DFT results

LAK on r2SCAN geometries predicts that an O atom (bonded to 3 In and 1 Zn; 2.58 Å from the defect) at an O vacancy (charge +2; the missing O was bonded to 3 In; nearest metals In at 2.2 Å, In at 2.3 Å, In at 2.6 Å, Ga at 3.3 Å and Zn at 3.7 Å) in InGaZnO4 in a low-density amorphous state at 4.75 g/cm³ (remark: such values missed their lab check; a learned potential made the glass; includes a lasting rearrangement of the glass; the sign means little, as η is near 1) has a ¹⁷O quadrupole coupling constant (C_Q) of 1.83 MHz.